Computed values

Task: estimate the r2SCAN result for the (100) surface of RuS2 (space group Pbca).
Answer: surface energy γ 1.29 J/m2

Q: What does r2SCAN give for Li3Ti5O8 (lithium titanium oxide) (space group C2, No. 5)?
A: The magnetic moment is 0.00 μB/atom.

Task: estimate the r²SCAN with the gap of HSE06, with independent particles result for δ-BiB3O6.
Answer: largest principal value of the long-wavelength refractive index n∞ 2.02 and effective single-oscillator energy 9.7 eV

Task: estimate the PBEsol result for NbAl5 (space group R32).
Answer: magnetic moment 0.00 μB/atom

Q: What does r2SCAN give for AuScO2 (gold scandium oxide) (space group R-3m, No. 166) (temperature: 300)?
A: The lattice thermal conductivity along [001] at 300 K obtained by solving the BTE with r2SCAN force constants is 21.66 W/m·K.

Q: What does r2SCAN give for the (100) Sc4Ga4Ti7GeNb4Sb4O48 surface (space group Cm, No. 8)?
A: The surface energy γ is 1.10 J/m2.

Task: estimate the PBEsol result for Sc2Mg12N3 (scandium magnesium nitride) (space group P-3m1, No. 164).
Answer: magnetic moment 0.00 μB/atom

Q: What does r2SCAN give for Ga6GeAs4Se5 (space group Imm2, No. 44)?
A: The compression modulus is 49 GPa.

Q: What does r2SCAN give for CuCl2 (copper chloride) (space group Pbca, No. 61)?
A: The density ρ is 3.33 g/cm^3, the formation energy ΔEcp relative to the most competing phases is 32 meV/atom and the atomization energy per atom is 2.89 eV per atom.
Measurements on CuCl2 (C2/m) find a cohesive energy of 2.85 eV per atom (heats of formation). Measurements on CuCl2 (phase not stated) find a density of 3.4 g/cm³ (monoclinic crystals).

Q: What does r2SCAN give for IrGaGe (iridium gallium germanide) (space group C2/m, No. 12)?
A: The magnetic moment is 0.00 μB/atom.

Q: What does PBE0, of the electrons alone, at long wavelengths give for anatase HfO2?
A: The optical anisotropy Δn is 0.006 and the real part of the refractive index is 1.899.
Experimentally, HfO2 (phase not stated) has a refractive index of 1.95 (infrared).

Q: What does linear response in r²SCAN give for TiNb2B (space group Pmmn) (spin-orbit: if heavy)?
A: The electron-phonon coupling strength is 0.95.

Q: What does r2SCAN give for the (01-12) K2GeH3 surface (space group P3m1, No. 156)?
A: The surface energy γ is 0.12 J/m2.

Q: What does DD-r²SCANH with spin-orbit coupling give for β-PbF2?
A: The difference between the lowest direct and fundamental band gaps (E_dir − Eg) in DD-r2SCANH is 0.13 eV.

Task: estimate the HSE06 result for 4H-GaP (temperature: 300).
Answer: lattice thermal conductivity along the c axis at 300 K (BTE, HSE06) 85.00 W/m·K
Measurements on GaP (F-43m) find a thermal conductivity of 0.77 W/(cm K) (300 K, n-type).

Q: What does r2SCAN give for ZnBeS2 (space group I-42d) (temperature: 300)?
A: The lattice thermal conductivity along [001] at 300 K obtained by solving the BTE with r2SCAN force constants is 21.04 W/m·K.

Q: What does r2SCAN give for IrP2 (iridium phosphide) (space group Fdd2, No. 43)?
A: The density ρ is 9.20 g/cm^3, the formation energy ΔEcp relative to the most competing phases is 12 meV/atom and the atomization energy per atom is 5.45 eV per atom.
In the lab, IrP2 (P21/c) shows a density of 9.325 g/cm³ (x-ray).

Q: What does r2SCAN give for LiCaAsO4 (space group P31c, No. 159)?
A: The static dielectric constant κ is 10.0.

Q: What does r²SCAN+rVV10 give for KCuSiTe3 (space group P213)?
A: The formation energy per atom is -0.32 eV per atom.

Task: estimate the phonons alone in r²SCAN, at 300 K result for LiTi3N4 (lithium titanium nitride) (space group C2/m, No. 12) (spin-orbit: if heavy).
Answer: phonon-limited electrical resistivity at 300 K 30.40 μΩ·cm and electron λ_mfp (300 K, r2SCAN, any SOC correction applied) 6.9 nm

Q: What does r²SCAN+rVV10 give for ordered Hg0.4Zn0.6Se (space group P21, No. 4)?
A: The average volume per atom is 24.8 Å^3/atom.

Q: What does r2SCAN give for La2O2Te (space group P-3m1) (remark: without LO-TO splitting)?
A: The highest phonon wavenumber at q = 0 (without LO–TO splitting) is 387 cm-1.

Task: estimate the r²SCAN+U result for FeV2O6 (iron vanadium oxide) (space group C2/c, No. 15).
Answer: formation energy per atom -2.14 eV per atom
In experiments on FeV2O6 (phase not stated), the formation enthalpy is -1899 kJ/mol, or -2.187 eV/atom (298 K).

Q: What does r2SCAN give for the (001) BeSbAs surface (space group P41212, No. 92)?
A: The surface energy γ is 0.49 J/m2.